When a neutral Ar interstitial in ThCu2 in P6/mmm (36-atom cell) is calculated with r2SCAN+rVV10, the electronic density of states near the Fermi level (within about 0.4 eV) is 0.648 states/eV per atom. We ran DFT-LDA on an atomically thin sheet of LiC12 in P6/mmm (1-layer slab) and found that its DOS(EF) is 0.190 states/eV per atom.